DFT results

## zinc blende NiN, on the lattice of MnN
LDA (VWN) results
magnetic moment: 0.00 μB per atom

## PdRhCo3 intermetallic [Cmmm]
DFT-PBEsol results
average DOS within approximately ±0.4 eV of the Fermi level: 1.271 states/eV per atom
spin polarization ratio near the Fermi energy: -36.05 %
GH: 107.6 GPa
aggregate Young's modulus Y (VRH): 279.6 GPa
highest phonon frequency at q = 0 for the cell used in the calculation: 262.6 cm^-1
largest local magnetic moment (spin contribution): 1.836 μB

## titanium tungsten oxide (TiWO5) [Amm2]
DFT-PBEsol results
average DOS within approximately ±0.2 eV of the Fermi level: 0.107 states/eV per atom

## rock-salt CdS [Fm-3m], +1% biaxial strain in the (001) plane
evGW@r2SCAN results
calculated direct band gap: 2.815 eV
expt.: unstrained CdS (P63mc): band gap = 2.42 eV (bulk)

## BaRuAsO6 [P312]
hybrid DFT (HSE06) results
remark: not the ground state
volume per atom: 14.2 Å^3/atom

## cobalt gallium fluoride (CoGaF6) [R-3]
PBEsol+DMFT results
max. long-lived d moment (PM state): 3.818 μB
max. instantaneous d moment: 3.840 μB

## NbMo3 intermetallic [Immm]
hybrid DFT (HSE06) results
polycrystalline shear wave velocity: 3.399 km s⁻¹
Debye temperature (elastic): 449.7 K

## Pb5SnS5Te [P3m1], -3% biaxial strain in the (11-20) plane, other dimensions held
r2SCAN+rVV10 results
average distance from each atom to its closest neighbor: 2.896 Å
min. S–1NN distance: 2.868 Å
distance from sulfur to the furthest atom in its first coordination sphere: 3.065 Å